1. GaAs [F-43m], C on As's site at the Ga core of the perfect 60° dislocation, Burgers vector 1/2⟨110⟩, line along ⟨110⟩, glide plane (111), core structure: glide set, with a 5/7 ring and a single period, one defect per 16.0 Å of line: r²SCAN nearest-neighbor distance of C at the dislocation core, charge state -1 1.98 Å, Loewdin partial charge of the carbon atom at the dislocation core, for overall defect charge -1 -0.78 e, distance of the lowest-energy site from the dislocation core centre, charge state -1 3.3 Å, excess Voronoi cell volume in the defect-free core at its preferred segregation site (charge state -1) -5.9 %
2. elemental silicon (Si) [#227], C dopant on the Si lattice site at the Shockley partial with 90° between its line and Burgers vector, Burgers vector 1/6⟨112⟩, line along ⟨110⟩, glide plane (111), core structure: glide set, with the single-period reconstruction, one defect per 15.4 Å of line: r²SCAN nearest-neighbour distance of C in the bulk, charge state 0 2.01 Å, Lowdin charge of C, bulk defect in charge state 0 -0.77 e, ΔV_rel (bulk, q = 0) -25.1 Å³